Calculations on the (001) surface of clinocervantite (antimony tetroxide) (9.2 Å slab) with DFT-PBEsol yield a work function Φ of 5.33 eV.
With DFT-PBEsol, we obtain for a (11-20)-oriented slab of BBeZr (~8 Å thick, indexed on the ordered crystal's axes, outermost Be replaced by Ga) a work function Φ of 4.50 eV.
With DFT-PBEsol, we obtain for the (010) surface of ordered Hf0.6Zr0.4N (Immm) (4.5 Å slab) a work function Φ of 2.79 eV.
With DFT-PBEsol, we obtain for the (111) surface of Ni (nickel) (10.0 Å slab) a work function Φ of 5.22 eV. Measurements on the (111) surface of Ni (Fm-3m) find a work function of 5.22 eV (fcc, single crystal, (111) face, thermionic emission).
Calculations on the (11-20) surface of CoAl3 (R-3m) (8.4 Å film) with DFT-r2SCAN (remark: doubtful) yield a work function Φ of 4.04 eV.
Calculations on the (10-10) surface of Mg5Au (R32) (6.2 Å film) with DFT (LDA) yield a work function Φ of 3.14 eV.
With DFT-r2SCAN, we obtain for the (100) surface of PbScY (I4/mmm) (4.5 Å slab) a work function Φ of 3.36 eV.
Calculations on the (010) surface of MnP-type PdGe (Pnma) (3.6 Å film) with DFT-PBEsol yield a work function Φ of 4.81 eV.
Calculations on the (100) surface of BLaNNi (P4/nmm) (7.5 Å slab) with DFT-PBE yield a work function Φ of 2.94 eV.
With vdW-DF, we obtain for the (10-10) surface of CrFe2 (P-3m1) (13.7 Å slab) a work function Φ of 4.20 eV.
With SCAN, we obtain for a neutral Sb vacancy in a sheet of BiSbTe3 (20-atom cell) (remark: doubtful: the cell, or its vacuum, may be too small for this result) a work function Φ of 5.24 eV.
Calculations on the (110) surface of Mn2ZnAl (P4/mmm) (5.8 Å film) with DFT-PBEsol yield a work function Φ of 4.11 eV.
Calculations on the (10-10) surface of ZrTi2N3 (P-3m1) (10.6 Å film) with DFT-r2SCAN yield a work function Φ of 4.02 eV.
Calculations on a free-standing 2D crystal of NbSe4W (Cm) (1 monolayer) with DFT (LDA) yield a work function Φ of 5.61 eV.
With DFT-PBE, we obtain for the (100) surface of Ge2NiRu (P2_1) (14.3 Å slab) a work function Φ of 4.41 eV.
Calculations on the (001) surface of ordered CoGe0.5Si0.5 (P2_1) (9.0 Å slab) with LAK yield a work function Φ of 4.50 eV.
Calculations on the (010) surface of C6Hf5Nb (C2/m) (14.7 Å slab) with DFT-PBE yield a work function Φ of 3.37 eV.
With DFT-PBEsol, we obtain for a (001)-oriented slab of MnO (manganese(II) oxide) (≈11 Å thick, Mn → Ni substitution at the outermost Mn sites) a work function Φ of 4.35 eV.
With DFT-PBEsol, we obtain for the (0001) surface of covellite CuS (P63/mmc) (21.6 Å film) a work function Φ of 3.77 eV.
With rev-vdW-DF2, we obtain for a sheet of O1-CoO2 (P-3m1) (2 layers) a work function Φ of 7.93 eV.
Calculations on a sheet of HfSnS2Se2 (Pm) (1 layer) with PBE+D3(BJ) (remark: doubtful) yield a work function Φ of 5.80 eV.
With DFT-PBEsol, we obtain for the (110) surface of ordered TiGe0.5Si1.5 (C222_1) (11.9 Å slab) a work function Φ of 4.81 eV.
Calculations on the (100) surface of marcasite-type iron diselenide (16.5 Å slab) with DFT-r2SCAN yield a work function Φ of 4.66 eV.
Calculations on the (001) surface of ε-iron monosilicide (P2_13) (11.1 Å slab) with DFT-r2SCAN yield a work function Φ of 4.34 eV.